(01-15)-oriented rhombohedral Pb3Te4 surface (R-3m) | r2SCAN+rVV10 | WF 4.51 eV
tetragonal KTi2As2O (P4/mmm), no spin | r2SCAN | formation energy per atom -1.53 eV per atom
Zr2AlN MAX phase | HSE06 | theoretical bandgap 0.00 eV
Mg2Al2S5 (P-3m1) | G0W0@r2SCAN | theoretical direct QP gap (G₀W₀+SOC) 3.98 eV | theoretical minimum direct gap minus fundamental gap from G0W0 with spin-orbit coupling 0.14 eV
PbZr4Se8 (R-3m) | r2SCAN+rVV10 | ρ 5.63 g/cc | formation energy with respect to competing phases 41 meV per atom | atomisation energy per atom 5.15 eV per atom | D(E_F) 0.39 per eV per atom
orthorhombic Sc2S3 (Fddd), vanadium-on-scandium substitution | the study of a defect (r2SCAN, along one configuration coordinate) | FWHM of the defect emission band at 300 K 0.34 eV | defect Huang-Rhys factor S 9.6
rhombohedral YSbSe3 (R3m) | r2SCAN+D4 | ρ 5.34 g/cc | formation energy with respect to competing phases 55 meV per atom
orthorhombic MgAuO2 (Cmmm) | r2SCAN | magnetic moment per atom 0.00 μB/atom